Simulation summary

With HSE06 on r2SCAN geometries, we obtain for an In atom (neighbours O at 2.04, 2.13, 2.13, 2.17 and 2.17 Å; nearest metal Zn at 3.01 Å; 4.26 Å from the defect) at an O vacancy with one H 2.6 Å away (charge 0; as H on metal; the missing O was bonded to 1 Ga and 3 Zn; the metals nearest to the vacant site are Ga at 2.0 Å, Zn at 2.3 Å, Zn at 2.6 Å, Zn at 2.8 Å and Zn at 3.3 Å) in low-density non-crystalline InGaZnO₄ (mass density 5.53 g/cm³) (remark: a learned potential made the glass; the structure isn't a minimum in HSE06; it may ionize in a larger cell; this form is never the stable one in HSE06) a s-projected atomic spin population (PAW sphere) of 0.010 electrons, a spin-up minus spin-down p occupancy of the atom's PAW sphere of 0.002 electrons and a spin-up minus spin-down d occupation in the atom's PAW sphere of 0.000 electrons.